DFT results

Compound, Case, Functional, Remark, Result, measured
cubic ZnGa2O4(110)/tetragonal AlInP2(112) [zincblende (110)] stack, -, r2SCAN+rVV10, -, work of separation (WoS) 1.67 J/m²; shortest interatomic distance across the interface 1.79 Å; interface dipole 0.13 eV, -
rhombohedral KNdTe2(10-11)/monoclinic Ag2ZnSiO4(010), -, r2SCAN+rVV10 with HSE06 band edges, 4f levels left out, valence-band edge of KNdTe2 above that of Ag2ZnSiO4 1.77 eV; conduction-band edge of KNdTe2 above that of Ag2ZnSiO4 1.18 eV, -
interface of KNbxSb1−xO3 (x = 0.25) with CaSnO3 on LaGa0.75Lu0.25O3(001), -, a dielectric-dependent hybrid + spin-orbit coupling, this method failed a lab check: barrier for electrons, conduction-band edge of CaSnO3 above that of KNb0.25Sb0.75O3 1.328 eV, -
Fm-3m Pd(111) on Aea2 Si2CN4(100), -, r2SCAN+rVV10, -, shortest interatomic distance across the interface 2.01 Å; interface dipole -0.30 eV, -
tetragonal Zr3Te(110)/rhombohedral Sr2NBr(10-14) stack, -, r2SCAN+rVV10, this method failed a lab check: work of separation, work of separation (WoS) 1.58 J/m², -
I-4 InPS4(100) on P21/c La2Si2O7(001), -, r2SCAN+rVV10, -, work of separation (WoS) 1.31 J/m²; shortest interatomic distance across the interface 2.15 Å; interface dipole 1.47 eV, -
cubic BaNbO3(100)/tetragonal CsN3(110) stack, -, r2SCAN+rVV10, -, shortest interatomic distance across the interface 2.17 Å; interface dipole 2.79 eV, -
cubic RuAl(100)/α-MoGe2(001) stack, -, r2SCAN+rVV10, -, work of separation (WoS) 5.65 J/m²; shortest interatomic distance across the interface 2.37 Å; contact potential across the interface 0.15 eV, -
hexagonal WC(10-10)/cubic SiC2N4(100) stack, -, r2SCAN+rVV10, -, shortest interatomic distance across the interface 1.45 Å; interface dipole -2.28 eV, -
film of W3Ta on a-HfSiO4, -, DFT-r2SCAN, a learned potential made the glass, "Φ_m,vac (separated metal slab) 4.165 eV; ideal work of separation with unrelaxed surfaces 1.886 J/m²", -
cubic VN(100)/InSe(0001) (P-6m2) stack, -, r2SCAN+rVV10, -, shortest interatomic distance across the interface 2.96 Å; interface dipole -0.47 eV, -
a-La0.7Ta0.3O1.8/InP gate stack, -, DFT-r2SCAN, a learned potential made the glass; this method failed its lab check, insulator density 6.672 g cm⁻³; insulator ε_∞ 4.055, -
a-Hf0.7Ta0.3O2.15/4H-SiC gate stack, -, r2SCAN with hybrid band edges, a learned potential made the glass; this method failed a lab check: barrier for electrons, conduction band offset (Hf0.7Ta0.3O2.15 relative to 4H-SiC) 0.557 eV, -
interface between Os(0001) and diamond-structured C(001), -, r2SCAN+rVV10, -, metal–substrate distance 1.96 Å, -
interface of InxAl1−xP (x = 0.9375) with Al0.9375Ga0.0625As0.625P0.375 on GaAs(001), -, HSE06 + spin-orbit coupling, -, conduction-band edge of Al0.9375Ga0.0625As0.625P0.375 above that of In0.9375Al0.0625P 0.088 eV; valence-band edge of In0.9375Al0.0625P above that of Al0.9375Ga0.0625As0.625P0.375 0.263 eV; calculated energy gap of In0.9375Al0.0625P 1.576 eV; calculated energy gap of Al0.9375Ga0.0625As0.625P0.375 1.927 eV, -
half-Heusler YPtSb(110)/cubic CdS(110), -, r2SCAN+rVV10 with HSE06 band edges, -, valence-band edge of YPtSb above that of CdS 2.09 eV; conduction-band edge of YPtSb above that of CdS 0.63 eV, -
cubic MgS(100)/trigonal InSiTe3(0001) stack, -, r2SCAN+rVV10, -, work of separation (WoS) 0.31 J/m²; shortest interatomic distance across the interface 3.40 Å; interface dipole 0.22 eV, -
Fm-3m HoTe(100) on P-3m1 Ho2O2Se(01-11), -, r2SCAN+rVV10, this method failed a lab check: work of separation, work of separation (WoS) 0.44 J/m², -
I-42d ZnSnP2(100) on I-42d MgGeP2(001), -, r2SCAN+rVV10 with HSE06 band edges, not checked against measurements, valence-band edge of ZnSnP2 above that of MgGeP2 0.34 eV; conduction-band edge of ZnSnP2 above that of MgGeP2 -0.03 eV, -
tetragonal CuMnAs(100)/trigonal Tm2O2S(0001) stack, -, r2SCAN+rVV10, this method failed a lab check: work of separation, work of separation (WoS) 1.26 J/m², -
ScGa2/InP(001) Schottky contact, -, r2SCAN with HSE06 band edges, this method failed its lab check, electron injection barrier 0.15 eV; hole injection barrier 1.18 eV, -
"N replacing Si at the interface between Si(001) and SiO2, dimer interface model", 1.69 x 10^14 cm^-2, DFT-HSE06, another sort of site lies lower; energies inside the oxide are probably several eV too high; a lone dopant may differ; an idealized interface; this method failed its lab check, "substitutional impurity energy in the bulk of the silicon, referenced to the principal interfacial site 1.11 eV; energy for Si-site substitution in the second atomic layer of Si with respect to the main interfacial site 0.00 eV; interfacial interstitial energy relative to the main interface site -0.53 eV; energy difference ΔE (Si site in the bulk-like region of SiO2 minus main interfacial site) 12.25 eV", -
YSn3 on AlGaN2(0001), -, r2SCAN with HSE06 band edges, this method failed its lab check, electron injection barrier 2.16 eV; hole injection barrier 2.02 eV, -
P63/mmc TaS2(0001) on Fm-3m BaSe(100), -, r2SCAN+rVV10, this method failed a lab check: work of separation, work of separation (WoS) 0.51 J/m², -
amorphous Ge0.6Zr0.4O2 on GaN, -, r2SCAN with hybrid band edges, a learned potential made the glass; this method failed a lab check: barrier for electrons, conduction band offset (Ge0.6Zr0.4O2 relative to GaN) 1.513 eV, -
Cmcm VB(111) on Pmmn Cu3Al(100), -, r2SCAN+rVV10, -, work of separation (WoS) 3.45 J/m²; shortest interatomic distance across the interface 2.04 Å; contact potential across the interface -0.23 eV, -
a-MgO0.61N0.26/WSe2 monolayer gate stack, -, DFT-r2SCAN, a learned potential made the glass; this method failed its lab check, insulator density 2.766 g cm⁻³; insulator ε_∞ 3.708, -
cubic LuS(100)/orthorhombic GeAsSe(001) stack, -, r2SCAN+rVV10, this method failed a lab check: work of separation, work of separation (WoS) 0.88 J/m², -
"I-42d ZnSnP2(101) on I-42d CuGaSe2(101), fit 2", -, r2SCAN+rVV10, this method missed its lab check, valence-band edge of ZnSnP2 above that of CuGaSe2 -0.04 eV; conduction-band edge of ZnSnP2 above that of CuGaSe2 0.68 eV, -
cubic TaC(100)/rhombohedral RbLaSe2(0001) stack, -, r2SCAN+rVV10, -, shortest interatomic distance across the interface 3.33 Å; interface dipole 1.26 eV, -
"zinc-blende ZnTe(100)/cubic CdSe(100), fit 3", -, r2SCAN+rVV10 with dielectric-dependent hybrid r2SCAN band edges, this method missed its lab check, conduction-band edge of ZnTe above that of CdSe 1.47 eV, "the interface of ZnTe with CdSe: conduction band offset = 1.35 eV (ZnTe's edge is the higher, film)"
orthorhombic perovskite SrRuO3(100)/cubic Cu3TaS4(110) stack, -, r2SCAN+rVV10, -, shortest interatomic distance across the interface 1.87 Å; interface dipole -1.13 eV, -